1. Ti2NbC (C2/m), (110) surface, 10.3 Å film: HISS (remark: doubtful: it includes the strain energy of another functional's geometry) surface energy 2.46 J/m2
2. Zn2SiO4-II, zinc-site nickel (Ni(Zn)), 1 in 8: PBEsol net spin moment of the cell 2 μB, largest spin moment on one atom 1.530 μB